According to HSE06, Si incorporated on the As sublattice adjacent to Si incorporated on the As sublattice in zinc-blende GaAs (charge -1, spin 1/2, about C2v symmetry, nucleus: Ga with 1 Si at 2.38 Å and 3 As at 2.46 to 2.48 Å, 2.38 Å from the atom with the most spin, mean of 4 alike) (remark: probably depends on the cell's size; the isotropic part lacks core polarization) has a principal ⁶⁹Ga hyperfine value (smallest in size) of -28.0 MHz, a principal ⁶⁹Ga hyperfine value (middle in size) of -28.5 MHz and a principal ⁶⁹Ga hyperfine value (largest in size) of -29.9 MHz.
At the HSE06 level, a N-site vacancy adjacent to Mn incorporated on the Ga sublattice in wurtzite GaN (charge +2, spin 3/2, about Cs symmetry, nucleus: Ga with 4 N at 1.93 to 1.99 Å, 3.17 Å from the atom with the most spin, mean of 2 alike) (remark: may be spin-contaminated; the isotropic part lacks core polarization) shows a principal ⁶⁹Ga hyperfine value (smallest in size) of 20.0 MHz, a principal ⁶⁹Ga hyperfine value (middle in size) of 20.5 MHz and a principal ⁶⁹Ga hyperfine value (largest in size) of 24.8 MHz.
According to HSE06, Tc incorporated on the Ga sublattice in monoclinic Ga2O3 (charge +2, spin 1, on the Ga site with 6 O at a mean 2.00 Å, about C1 symmetry, nucleus: Ga with 6 O at 1.91 to 2.18 Å, 3.17 Å from the atom with the most spin) (remark: the isotropic part lacks core polarization) has a principal ⁶⁹Ga hyperfine value (smallest in size) of 28.1 MHz, a principal ⁶⁹Ga hyperfine value (middle in size) of 28.3 MHz and a principal ⁶⁹Ga hyperfine value (largest in size) of 32.7 MHz.